Computed values

When Li on Ga's site next to Si on Ga's site in β-Ga2O3 (C2/m) (charge -1, at a 4-fold site of Ga and a 6-fold site of Ga, C1 symmetry) is calculated with PBEsol at r2SCAN's lattice, the mean distance from Si to 4 O neighbours (for the defect's Si) is 1.656 Å.
When Si on In's site next to a vacancy of In in bixbyite In2O3 (Ia-3) (charge -2, C1 symmetry) is calculated with HSE06 at r2SCAN's lattice, the mean distance from Si to 4 O neighbours (for the defect's Si) is 1.662 Å.
We ran r2SCAN meta-GGA on the O–Si complex (O_i–Si_Zr) in monoclinic zirconium dioxide (C1-symmetric defect at the 3-fold O site, q = -2) and found that its mean distance from Si to 4 O neighbours (for the defect's Si, 72-site cell, one k-point) is 1.653 Å, its mean distance from O to 2 Zr neighbours (for the defect's O, 72-site cell, one k-point) is 2.089 Å and its net spin moment is 0 μB.
We ran RPBE at r2SCAN's lattice on Al on Ge's site next to Si on Ge's site in rutile GeO2 (P42/mnm) (charge -1, C2v symmetry) and found that its mean distance from Si to 4 O neighbours (for the defect's Si) is 1.788 Å and its mean distance from Al to 6 O neighbours (for the defect's Al) is 1.892 Å.